{"compound": "reaction MoOCl3(g) + 8/3 SiH(CH3)3(g) → Mo(s) + 7/3 SiCl(CH3)3(g) + 1/3 SiCl2(g) + CO(g) + 17/6 H2(g)", "method": "ωB97M(2) with measured sublimation enthalpies", "remark": "the same calculation in ωB97M-V missed its lab check", "ΔH_rxn(298 K) [eV]": -0.72}
{"compound": "reaction Ir(acac)(CO)2(g) + 5/2 H2(g) → Ir(s) + 4 CO(g) + 3 CH4(g)", "system": "acac: acetylacetonate", "method": "CCSD(T) with measured sublimation enthalpies", "ΔH_rxn(298 K) [eV]": 0.03}
{"compound": "reaction Ru(cymene)(chd)(g) + 21 CH3OH(g) → Ru(s) + 21 HCHO(g) + 16 CH4(g)", "system": "chd: 1,3-cyclohexadiene, cymene: p-cymene", "method": "ωB97M(2) with measured sublimation enthalpies", "remark": "the same calculation in ωB97M-V missed its lab check", "ΔH_rxn(298 K) [eV]": 6.75}
{"compound": "the reaction RhCp(CO)2(g) → Rh(s) + 5/2 C2H2(g) + 2 CO(g)", "method": "ωB97M(2) with measured sublimation enthalpies", "remark": "the same calculation in ωB97M-V missed its lab check", "ΔH_rxn(298 K) [eV]": 5.70}
{"compound": "reaction 14 Al(CH3)2Cl(g) + TiF4(g) → Al3Ti(s) + 7 Al(CH3)Cl2(g) + 4 AlF(g) + 21 CH3(g)", "method": "ωB97M-V with measured sublimation enthalpies and rev-vdW-DF2's formation energy of the solid", "remark": "this method missed its lab check", "ΔH_rxn(298 K) [eV]": 41.60}